Computed values

formula	space group	method	remark	result
Ti4AlGe6Si	I-4m2, no. 119	DFT (r2SCAN)	-	ρλ along the worst axis 105 ×10⁻¹⁶ Ω m²
Ti-V compound TiV7	R-3m, no. 166	DFT (r2SCAN)	-	nearest-neighbour spacing d(V–V) 2.55 Å; first-neighbor distance r(Ti–V) 2.65 Å
Ca5N2S2	C2/m, no. 12	hybrid DFT (HSE06)	-	calculated direct band gap 2.42 eV; calculated band-gap energy (incl. SOC) 2.42 eV
Pd4Cu2Al	P1	DFT (r2SCAN)	-	ω_p 4.51 eV; v_F,rms 5.85 ×10⁵ m/s; ρλ 15.0 ×10⁻¹⁶ Ω m²; plasma frequency along the direction where it is lowest 3.99 eV; ω_p,max 4.80 eV; ρ_0λ along the best axis 13.1 ×10⁻¹⁶ Ω m²
K4P2S6·4H2O	P21/c, no. 14	DFT (r2SCAN)	-	elastic tensor component C46 4.9 GPa
CsOsHCl6	P-1	r2SCAN+rVV10	-	first-neighbor distance r(H–Cl) 1.56 Å; first-neighbor distance r(Os–Cl) 2.32 Å; first-neighbor distance r(Cs–Cl) 3.52 Å
ordered PbSe0.25S0.75	R-3m, no. 166	r2SCAN+rVV10 shifted to the HSE06 gap	-	static refractive index n(0) 3.80; ε_inf 14.5; real refractive index (589 nm) 4.71; optical anisotropy Δn in the long-wavelength limit 0.003; birefringence value (Δn) at λ = 589 nm 0.001; direct-transition absorption onset at α = 1 × 10⁴ cm⁻¹ 0.94 eV
YTiZn4	F-43m	DFT (r2SCAN)	-	reflectivity at 450 nm 41 %; reflectivity at 550 nm 48 %; reflectivity at 633 nm 49 %; reflectivity at 650 nm 52 %
C9H7BrN2O4	P21	r2SCAN+rVV10	-	energy separation between the two highest valence bands 0.29 eV
YSi	Cmcm	DFT (r2SCAN)	-	reflectivity at 450 nm 44 %; reflectivity at 550 nm 43 %; reflectivity at 633 nm 42 %; reflectivity at 650 nm 42 %
SrPr2Al2O7	I4/mmm	hybrid DFT (HSE06)	4f levels left out	calculated band gap E_g 4.54 eV
La2AuTe (lanthanum gold telluride)	R-3m, no. 166	r2SCAN+rVV10	-	mean Bader atomic volume of lanthanum 24.1 Å^3; mean Bader atomic volume of gold 38.2 Å^3; mean Bader atomic volume of tellurium 41.9 Å^3
La3Ga8Al3	Immm	DFT (r2SCAN)	-	width of the hyperbolic region 0.00 eV; mean imaginary part of the interband dielectric function from 800 to 2500 nm 62
C11H10Cl2N2NiO	P-1, no. 2	r2SCAN+rVV10	-	C 2p orbital occupancy per atom 2.7; occupied C 2p band centre relative to the VBM -5.47 eV; O 2p orbital occupancy per atom 4.1; occupied O 2p band centre relative to the VBM -5.59 eV; Cl 3p orbital occupancy per atom 5.6; occupied Cl 3p band centre relative to the VBM -2.29 eV
Ta2FeB2	Cmmm	DFT (r2SCAN)	-	real part ε_1 of the complex permittivity for 633 nm light 3.4; optical dielectric constant (imaginary part, 633 nm) 22
Bi3Te2S	P-3m1, no. 164	r2SCAN+rVV10	-	Bi 6s orbital occupancy per atom 1.9; centre of gravity of the occupied Bi 6s states with respect to the Fermi energy -11.05 eV; Bi 6p orbital occupancy per atom 2.7; Te 5s orbital occupancy per atom 1.9; centre of gravity of the occupied Te 5s states with respect to the Fermi energy -11.37 eV; Te 5p orbital occupancy per atom 4.3
Ba6Si2Bi	Immm, no. 71	DFT (r2SCAN)	-	calculated band-gap energy (incl. SOC) 0.00 eV
Rh-Pt-Cu compound Rh6PtCu	C2/m, no. 12	DFT (r2SCAN)	-	Rh 4d orbital occupancy per atom 8.2; centre of gravity of the occupied Rh 4d states with respect to the Fermi energy -2.94 eV; Pt 5d orbital occupancy per atom 8.8; centre of gravity of the occupied Pt 5d states with respect to the Fermi energy -4.08 eV; Cu 3d orbital occupancy per atom 9.7; centre of gravity of the occupied Cu 3d states with respect to the Fermi energy -2.65 eV
La2Co2In2C (lanthanum cobalt indium carbide)	C2/m, no. 12	DFT (r2SCAN)	With all its spins parallel, the crystal lies 5.2 meV per spin above this order in r2SCAN, which is far less than in the model. So its spins don't follow the model, and none of these values can be relied on	avg. spin mag. moment per Co (own + induced) 0.48 Bohr magnetons
Pd6Si2B	P-62m, no. 189	DFT (r2SCAN)	-	absorption cross section per particle volume (C_abs/V) for a small sphere immersed in water, 400 to 700 nm 14 μm²/μm³; absorption cross section per particle volume (C_abs/V) for a small sphere immersed in water, 700 to 1350 nm 9.0 μm²/μm³
Pd8P2S	C2/m, no. 12	DFT (r2SCAN)	-	free-carrier plasma energy without interband screening 3.61 eV; lowest principal unscreened plasma frequency 2.69 eV; lowest plasmon energy 17.42 eV; plasmonic quality factor −ε_1/ε_2 at 633 nm 0.10; solar absorptivity of the opaque material 43 %; fraction of daylight transmitted by a 10-nm-thick film 31 %
Sc-Zr-Rh compound Sc2ZrRh3	Cmmm, no. 65	DFT (r2SCAN)	-	width of the hyperbolic region 0.00 eV; mean imaginary part of the interband dielectric function from 800 to 2500 nm 25
ScPt5B (scandium platinum boride)	P4/mmm, no. 123	DFT (r2SCAN)	-	calculated band gap E_g 0.00 eV
Ba3CaIrO6 (barium calcium iridium oxide)	R-3c, no. 167	DFT (r2SCAN)	-	electron effective mass 5.40 m_e